At the r2SCAN meta-GGA level, wolframite-type indium tantalate shows a crystallographic density D$_{x}$ of 8.23 g/cm3, an energy relative to competing phases of -58 meV/atom and a cohesive energy per atom of 6.25 eV/atom.

At the optB86b-vdW level, strontium subnitride (Sr$_{2}$N) (R$\bar{3}$m) shows a crystallographic density D$_{x}$ of 3.64 g/cm3, an energy relative to competing phases of -88 meV/atom and a DOS(E$_{F}$) of 0.33 per eV per atom. In experiments on it, the density is 3.547 g/cm³ (X-ray).

At the r2SCAN meta-GGA level, Cu$_{12}$FeAl$_{3}$S$_{16}$ (I$\bar{4}$3m) shows a crystallographic density D$_{x}$ of 4.12 g/cm3, an energy relative to competing phases of 8 meV/atom, a cohesive energy per atom of 4.00 eV/atom and a DOS(E$_{F}$) of 0.55 per eV per atom.

According to r2SCAN meta-GGA, FeMo3S4 (P-1) has a crystallographic density D$_{x}$ of 5.77 g/cm3, an energy relative to competing phases of 24 meV/atom and a cohesive energy per atom of 4.87 eV/atom.